DFT results

H interstitial near the interfaces of a HfO2/SiO2/Si(110) gate stack, 1.2 Å into the Si from interface 1, the upper (110) face of Si against SiO2, bonded to 1 O at charge +1, bonded to 1 Si at charge -1 by HISS (remark: one site in one model; its depth differs with its charge; the same calculation in HSE06 missed its lab check) => ε(+1/-1) − E_VBM, Si 1.24 eV
vacant Si site near the SiO2/Si(001) interface (structural model 3), d = 3.4 Å into Si from interface 1, 4 bonded Si neighbours by r2SCAN (remark: one site in one model; a nearby site is lower; a lower state of another sort isn't counted; includes a wider rearrangement of the stack; the same calculation in HSE06 missed its lab check) => ε(0/-1) − E_VBM, Si 0.60 eV
Si-site B complexed with H in the vicinity of the Si(001)–Si4O5N2 interface, depth in Si = 3.5 Å, relative to interface 1 by HISS (remark: one site in one model; one charge is only metastable; the same calculation in HSE06 missed its lab check) => ε(0/-1) − E_VBM, Si 1.72 eV